DFT results

Q: What does MS-B86bl give for Sc3GeN (Pm-3m) (at 12 GPa)?
A: The density of states within about 0.2 eV of the Fermi energy is 0.522 states/eV per atom.

Task: estimate the r2SCAN meta-GGA result for TaSb2PO10 (Fmmm) (at 8 GPa).
Answer: a-axis lattice constant 6.764 Å, b lattice parameter 7.353 Å, unit-cell edge length c 12.09 Å, mass density 6.798 g/cm³, ⟨d<sub>NN</sub>⟩ 1.784 Å and average Sb-site bond length (6 nearest neighbors) 1.914 Å

Q: What does r2SCAN meta-GGA give for Sn5Pb4Si3 (P3m1) (+1.5% biaxial strain in the (11-20) plane)?
A: The lattice strain Δd/d<sub>0</sub> of the (11-20) planes is -0.973 %.

Task: estimate the MS-B86bl result for Cd2K2STeSe (Cm).
Answer: volume per atom 33.6 Å³ per atom

Task: estimate the DFT-LDA result for AlAsSiS (P3m1) (+1% biaxial strain parallel to (0001)).
Answer: calculated direct band gap 1.587 eV

Q: What does r2SCAN+D3(BJ) give for ZrTaS<sub>2</sub>Te<sub>2</sub> (P3m1) (under uniaxial strain of -2.4% in the [1-100] direction)?
A: The density of states within about 0.2 eV of the Fermi energy is 0.544 states/eV per atom, the strain energy per atom is 3.661 meV per atom and the uniaxial stress (+ tensile, − compressive) is -2.119 GPa.

Q: What does r2SCAN meta-GGA give for InAl<sub>2</sub>B<sub>2</sub>Sb<sub>4</sub>P (Imm2) (using the InAl<sub>2</sub>B<sub>2</sub>Sb<sub>4</sub>As cell parameters)?
A: The m<sub>h</sub>* (harmonic average over directions) is 0.167 m₀.

Q: What does HSE06 hybrid DFT give for Fr3YLu2S6 (C2/m) (at 1 GPa)?
A: The calculated direct band gap is 3.352 eV and the m<sub>h</sub>* (harmonic average over directions) is 0.545 m₀.

Task: estimate the MACE-MPA-0 (machine-learned potential) result for HfTi<sub>2</sub>PdNi<sub>3</sub>As<sub>4</sub> (Pm).
Answer: modulus of rigidity (Hill average) 54.72 GPa, Young's modulus E in the Hill approximation 144.6 GPa, ν (Hill average) 0.321, polycrystalline P-wave velocity 5.043 km/s, speed of sound (shear waves, polycrystal) 2.591 km/s and θ<sub>D</sub> from the mean sound velocity 343.8 K

Q: What does rVV10 give for C<sub>3</sub>H<sub>12</sub>GaN (R3m) (at 6 GPa) (remark: without LO-TO splitting)?
A: The highest-frequency Γ mode without LO–TO splitting is 3074 cm^-1.

Task: estimate the PBEsol+DMFT result for Sr<sub>2</sub>Rh<sub>4</sub>NiSn<sub>3</sub> (P-4m2).
Answer: maximum long-time d-shell magnetic moment in the paramagnetic phase 0.458 μB, maximum short-time (τ = 0) d-shell moment 1.133 μB and quasiparticle mass enhancement 1.595

Q: What does mBJ give for Mg<sub>2</sub>YAsO<sub>6</sub> (R3) (R3 chemical order, 23% hetero-pairs)?
A: The calculated energy band gap is 5.70 eV.

Q: What does SCAN0 give for Al<sub>3</sub>AuO<sub>6</sub> (P-1) (at 6 GPa)?
A: The calculated energy band gap is 4.71 eV.

Q: What does vdW-DF-cx give for ordered Mg<sub>0.25</sub>Zn<sub>0.75</sub>Se (P3m1)?
A: The formation energy per atom is -0.77 eV/atom.

Q: What does GGA-PBEsol give for HfPdAgAl (P-42m)?
A: The calculated energy band gap is 0.00 eV.

Q: What does MACE-MPA-0 (machine-learned potential) give for Li<sub>4</sub>UO<sub>5</sub> (I4/m) (+1.5% biaxial strain parallel to (001))?
A: The softest optical mode frequency at q = 0 (negative if unstable) is 124.9 cm^-1.

Q: What does GGA-PBEsol give for In2Ga2BAs5 (Cm) (+2% uniaxial strain along [100], other dimensions held)?
A: The strain energy per atom is 3.664 meV per atom and the uniaxial stress (+ tensile, − compressive) is 2.606 GPa.

Task: estimate the v2-sregTM result for CuNi2In2 (P-3m1) (on the lattice of CuAu2In2).
Answer: density of states within about 0.2 eV of the Fermi energy 0.684 states/eV per atom

Q: What does GGA-PBEsol give for Fe<sub>5</sub>GaCd<sub>2</sub> (P4/mmm)?
A: The formation energy per atom is 0.26 eV/atom.

Task: estimate the r2SCAN meta-GGA result for RuPt4Ni3Si4 (Pm).
Answer: average Ru-site bond length (5 nearest neighbors) 2.503 Å

Task: estimate the HSE06 hybrid DFT result for CsCaI<sub>3</sub> (Cmcm).
Answer: calculated energy band gap 4.62 eV

Task: estimate the HSE06 hybrid DFT result for Ga<sub>6</sub>AlN<sub>2</sub>As<sub>5</sub> (Cm) (under uniaxial strain of -3.6% in the [010] direction, other dimensions fixed).
Answer: calculated energy band gap 0.75 eV

Q: What does rigid-ion Morse (force field) give for ordered Zr<sub>0.5</sub>Ti<sub>0.5</sub>O<sub>2</sub> (I-4m2)?
A: The volume per atom is 12.9 Å³ per atom.

Q: What does mTASK give for Ca2GeO4 (I4/mmm) (at 16 GPa)?
A: The electron effective mass m* is 0.49 m₀.

Q: What does TM give for TaMoW<sub>6</sub> (Cmmm) (remark: doubtful: it includes the strain energy of another functional's geometry)?
A: The formation energy per atom is -0.05 eV/atom.

Q: What does MACE-MPA-0 (machine-learned potential) give for LuCo (Cmcm)?
A: The volume per atom is 18.8 Å³ per atom.

Q: What does PBEsol+DMFT give for RuFeIr<sub>6</sub> (P4/mmm)?
A: The maximum long-time d-shell magnetic moment in the paramagnetic phase is 1.157 μB, the maximum short-time (τ = 0) d-shell moment is 2.148 μB and the quasiparticle mass enhancement is 1.449.

Q: What does GGA-PBEsol give for ordered Ba<sub>0.5</sub>Ca<sub>0.5</sub>Mn<sub>2</sub>As<sub>2</sub> (Pm) (remark: not the ground state)?
A: The magnetic moment per atom is 0.95 μ_B/atom.

Q: What does HSEsol give for Al<sub>5</sub>SiS<sub>4</sub> (I4/m) (at 12 GPa)?
A: The density of states within about 0.2 eV of the Fermi energy is 0.222 states/eV per atom.

Task: estimate the HISS result for C<sub>3</sub>H<sub>5</sub>N<sub>3</sub>O<sub>8</sub> (Cmc2<sub>1</sub>) (at 4 GPa) (remark: doubtful).
Answer: electron effective mass m* 5.79 m₀

Q: What does r2SCAN meta-GGA give for V<sub>2</sub>MoGe<sub>2</sub> (P4/mbm) (+1% biaxial strain parallel to (110))?
A: The density of states within about 0.2 eV of the Fermi energy is 0.807 states/eV per atom, the strain energy per atom is 2.735 meV per atom and the ⟨σ<sub>∥</sub>⟩ (tension positive) is 3.046 GPa.

Task: estimate the GGA-PBEsol result for Hf<sub>2</sub>SC MAX phase.
Answer: calculated energy band gap 0.00 eV